Simulation summary

## amorphous SiO2 with 4.1 OH per nm², etch step (*O)2SiF2 + HCl(g) + H2O(g) → (*O)SiClF2 + *OH + H2O(g) (HCl breaking the Si-O back bond, with H2O as the proton's relay; once the site has reacted with 1 HF), at a site where one Si atom starts bonded to F at 1.57, F at 1.58, O at 1.59, O at 1.61 Å, 1.45 nm² cell
rev-vdW-DF2//r2SCAN+rVV10 results
remark: not checked against measurements; a proton is already shared or passed in the adsorbed state; one patch of a glass that a learned potential made; one site of one small amorphous model; the surface is metastable, as it has a lower form
initial-state coadsorption energy E_coads for both molecules (negative values indicate binding): -1.17 eV